formula  case  functional  remark  result
amorphous SnO2  reaction Sn-O + NH3 → Sn-NH2 + H-O of one molecule with one Sn-O bond, at one 2.05 Å bond picked for a low transition state, with the attacked Sn bonded to 5 O, and the leaving O to 3 Sn at angles of 106° and 126° to the bond  PBE0-D3(BJ) on r2SCAN+rVV10 geometries  barely checked against measurements; a learned potential made the glass; other bonds change too; probably about 0.2 eV too low, to judge by coupled cluster on molecules; the search is unsure in glasses with a metal; the attacked bond doesn't fully break  transition state energy ETS (referenced to the free gas and pristine glass) -0.03 eV
amorphous As2Se3  reaction As-Se + NH3 → As-NH2 + H-Se of one molecule with one As-Se bond, mean over 3 typical bonds  r2SCAN on r2SCAN+rVV10 geometries  barely checked against measurements; a learned potential made the glass; probably about 0.2 eV too low, to judge by coupled cluster on molecules; at some sites the attacked bond doesn't fully break; a higher saddle may lie on the way; at some sites a higher saddle may lie on the way  transition state energy ETS (referenced to the free gas and pristine glass) 1.62 eV
α-cristobalite SiO2(101) with 4.9 single silanols per nm²  etch step (*NH)SiF3 + H2O(g) → *NH2 + SiF3(OH)(g) (H2O breaking the last Si-N back bond), 1.63 nm² cell  HSE06-D3(BJ)//r2SCAN+rVV10 with a CCSD(T) cluster correction  r2SCAN+rVV10 missed its lab check on barriers; the reference surface relaxed to a lower form  ETS (relative to separated reactants) 0.91 eV
H-free amorphous silicon oxycarbide with 9 at.% C (Si42C10O64 model)  reaction Si-C + CH3OH → Si-OCH3 + H-C of one molecule with one Si-C bond, attack at Si with 2 O and 2 C nearest neighbors, breaking a typical 1.95 Å bond to C, which has 4 Si neighbors and bond angles of 96°, 103° and 127° with that bond  rev-vdW-DF2 on r2SCAN+rVV10 geometries  barely checked against measurements; the glass is a bond-switching model; probably about 0.2 eV too low, to judge by coupled cluster on molecules  transition state energy ETS (referenced to the free gas and pristine glass) 1.98 eV; barrier to reaction from the molecule's energetically most favourable state beside the bond 2.57 eV
amorphous-phase SrTiO3  reaction Sr-O + H2 → Sr-H + H-O of one molecule with one Sr-O bond, averaged over 3 representative bonds  PBE0-D3(BJ) on r2SCAN+rVV10 geometries  barely checked against measurements; a learned potential made the glass; probably about 0.2 eV too low, to judge by coupled cluster on molecules; the search is unsure in glasses with a metal; reducing the cations instead may be far more favourable; many such bonds gave no path; at some sites the attacked bond doesn't fully break  transition state energy ETS (referenced to the free gas and pristine glass) 1.53 eV
amorphous-phase InGaZnO4  reaction In-O + NH3 → In-NH2 + H-O of one molecule with one In-O bond, representative site with a 2.13 Å In–O bond, target In bound to 5 O, leaving O bound to 1 Ga, 2 Zn and 1 In inclined at 110°, 114° and 116° to the bond  r2SCAN on r2SCAN+rVV10 geometries  barely checked against measurements; a learned potential made the glass; other bonds change too; probably about 0.2 eV too low, to judge by coupled cluster on molecules; the search is unsure in glasses with a metal  transition state energy ETS (referenced to the free gas and pristine glass) 2.30 eV
amorphous-phase ZrO2  reaction Zr-O + HBr → Zr-Br + H-O of one molecule with one Zr-O bond, lowest value found among bonds of this type  PBE0-D3(BJ) on r2SCAN+rVV10 geometries  barely checked against measurements; a learned potential made the glass; probably about 0.2 eV too low, to judge by coupled cluster on molecules; the search is unsure in glasses with a metal; the molecule may have easier ways to react  transition state energy ETS (referenced to the free gas and pristine glass) 1.12 eV
Si30B8O72 glass (a borosilicate with cation ratio B:Si = 4:15)  reaction B-O + HCl → B-Cl + H-O of one molecule with one B-O bond, single site chosen for a low-energy product: bond length 1.37 Å, B under attack with 3 O neighbors, departing O with 2 B neighbors and a bond angle of 130°  r2SCAN+rVV10  barely checked against measurements; the glass is a bond-switching model; probably about 0.2 eV too low, to judge by coupled cluster on molecules  transition state energy ETS (referenced to the free gas and pristine glass) 0.56 eV; barrier to reaction from the molecule's energetically most favourable state beside the bond 0.99 eV
organosilicate glass (SiCOH) with one methyl group to each Si (modelled as Si22C22O33H66)  reaction Si-CH3 + HBr → Si-Br + CH4 of one molecule with one Si-CH3 bond, lowest found in a search over such bonds  rev-vdW-DF2 on r2SCAN+rVV10 geometries  barely checked against measurements; the glass is a bond-switching model; probably about 0.2 eV too low, to judge by coupled cluster on molecules  transition state energy ETS (referenced to the free gas and pristine glass) 1.00 eV
amorphous-phase La2O3  reaction La-O + H2O → La-OH + H-O of one molecule with one La-O bond, for one 2.34 Å La–O linkage taken as typical, its attacked La having 7 bonds to O and its outgoing O bridging 4 La at 96°, 102° and 102° to the linkage  r2SCAN+rVV10  barely checked against measurements; a learned potential made the glass; other bonds change too; probably about 0.2 eV too low, to judge by coupled cluster on molecules; the search is unsure in glasses with a metal; the attacked bond doesn't fully break  transition state energy ETS (referenced to the free gas and pristine glass) 0.20 eV
silicon-rich amorphous SiN:H network in which H makes up 13% of the atoms (Si52N56H16 cell)  reaction Si-Si + H2 → Si-H + H-Si of one molecule with one Si-Si bond, attack on one representative Si center with 1 H, 2 N and 1 Si neighbors, breaking its 2.43 Å bond to Si with 3 N and 1 Si neighbors at 91°, 98° and 145° to that bond  r2SCAN on r2SCAN+rVV10 geometries  barely checked against measurements; the glass is a bond-switching model; other bonds change too; probably about 0.2 eV too low, to judge by coupled cluster on molecules  transition state energy ETS (referenced to the free gas and pristine glass) 2.34 eV; barrier to reaction from the molecule's energetically most favourable state beside the bond 2.30 eV
hydrogenated amorphous silicon carbide (SiC:H) with 42% H (modelled as Si40C44H60)  reaction Si-H + CH3OH → Si-OCH3 + H2 of one molecule with one Si-H bond, at one 1.5 Å bond picked for a low transition state and for a low product, with the attacked Si bonded to 1 H and 3 C, and the leaving H to 1 Si  PBE0-D3(BJ) on r2SCAN+rVV10 geometries  barely checked against measurements; the glass is a bond-switching model; probably about 0.2 eV too low, to judge by coupled cluster on molecules  transition state energy ETS (referenced to the free gas and pristine glass) 1.44 eV; barrier to reaction from the molecule's energetically most favourable state beside the bond 1.63 eV
amorphous-phase GeO2  reaction Ge-O + NH3 → Ge-NH2 + H-O of one molecule with one Ge-O bond, single typical site: bond length 1.77 Å, Ge under attack with 4 O neighbors, departing O with 2 Ge neighbors and a bond angle of 113°  r2SCAN+rVV10  barely checked against measurements; a learned potential made the glass; other bonds change too; probably about 0.2 eV too low, to judge by coupled cluster on molecules; the attacked bond doesn't fully break  transition state energy ETS (referenced to the free gas and pristine glass) 0.88 eV
amorphous-phase LaAlO3  reaction Al-O + H2O → Al-OH + H-O of one molecule with one Al-O bond, averaged over 3 representative bonds  r2SCAN+rVV10  barely checked against measurements; a learned potential made the glass; probably about 0.2 eV too low, to judge by coupled cluster on molecules; the search is unsure in glasses with a metal; many such bonds gave no path; at some sites the attacked bond doesn't fully break  transition state energy ETS (referenced to the free gas and pristine glass) 1.07 eV
Si32C16O48H32 supercell representing OSG (SiCOH) with one CH2 bridge per three oxygen bridges  reaction Si-C + H2S → Si-SH + H-C of one molecule with one Si-C bond, lowest value found among bonds of this type  PBE0-D3(BJ) on r2SCAN+rVV10 geometries  barely checked against measurements; the glass is a bond-switching model; probably about 0.2 eV too low, to judge by coupled cluster on molecules  transition state energy ETS (referenced to the free gas and pristine glass) 1.79 eV